DFT results

α-cristobalite SiO2(101) with 4.9 single silanols per nm², band of the C-H stretch of CH bonded to two C and Hf (5 modes per cell) at the reacting site before the step O-Hf(C5H5)(NMe2)(OH)* + H2O → O-Hf(C5H5)(OH)2* + HNMe2 (earlier: HfCp(NMe2)3 binds at O-H and loses NMe2 as HNMe2, then H2O replaces the grafted group's NMe2 with OH, releasing HNMe2), 1.6 nm² cell by DFT (PBEsol) → mean bond distance of the stretching bonds 1.092 angstrom
ferroelectric orthorhombic HfO2, Sc on the Hf site paired with Si on the Hf site, charge 0, spin 1/2, about C1 symmetry, nucleus: Hf with 7 O at 2.01 to 2.65 Å, 2.65 Å from the atom with the most spin, mean of 2 alike by r2SCAN on HSE06 geometries (remark: a lower, rearranged state exists; the electron may be partly the host's own; the isotropic part lacks core polarization) → isotropic hyperfine coupling constant of ¹⁷⁷Hf -6.72 MHz, dipolar ¹⁷⁷Hf hyperfine coupling constant T (A∥ = a_iso + 2T) 0.17 MHz